| crystal | symmetry | case | theory | remark | result |
|---|---|---|---|---|---|
| C4H3IN2 | Pnma | - | ωB97X | doubtful: the cells may differ in a second way, such as a distortion that only some of them made, so their differences needn't come from the stated change | computed smallest valence-to-conduction band gap at the same k-point 8.748 eV |
| Ca2GeS4 | P2_1/m | -1.2% axial strain in the [001] direction | hybrid DFT (HSE06) | - | computed smallest valence-to-conduction band gap at the same k-point 3.368 eV; strain energy per atom 0.806 meV per atom; σ_uniaxial (tensile > 0) -0.863 GPa |
| Cs2H6Pd | Fm-3m | - | hybrid DFT (HSE06) | - | computed smallest valence-to-conduction band gap at the same k-point 4.417 eV; G_Hill 5.47 GPa; VRH-averaged elastic modulus E 14.30 GPa; elastic modulus C11 19.83 GPa; elastic modulus C12 8.52 GPa; elastic modulus C44 5.36 GPa |
| H6PdRb2 | Fm-3m | - | hybrid DFT (HSE06) | - | computed smallest valence-to-conduction band gap at the same k-point 4.549 eV; G_Hill 7.29 GPa; VRH-averaged elastic modulus E 18.68 GPa; elastic modulus C11 24.01 GPa; elastic modulus C12 9.30 GPa; elastic modulus C44 7.25 GPa |
| BaO5Ti2 | C2/m | - | SOGGA | - | computed smallest valence-to-conduction band gap at the same k-point 2.386 eV |
| C4H12F4O2S2Sn2 | P-1 | at a pressure of 1.5 GPa | r²SCAN+D3(BJ) | - | computed smallest valence-to-conduction band gap at the same k-point 4.512 eV |
| Bi4Pb4Se5Te5 | Pm | - | HSE06@PBE | - | computed smallest valence-to-conduction band gap at the same k-point 1.025 eV |
| WRuNiSi3 | R3m | - | DFT-PBEsol | doubtful: the gap is so narrow that the bands may be crossed or inverted | computed smallest valence-to-conduction band gap at the same k-point 0.382 eV |